Calculated properties

compound	space group	functional	remark	formation energy from the elements [eV/atom]
Ba<sub>2</sub>CuZn	R3m, #160	GGA-PBEsol	-	-0.11
PbSi<sub>4</sub>O<sub>9</sub>	C2, #5	MACE-MPA-0 (machine-learned potential)	-	-2.66
Cs5HF4	C2/m	HSE	doubtful: it includes the strain energy of another functional's geometry	-2.21
BaCu2Ga	R-3m	AM05	-	-0.18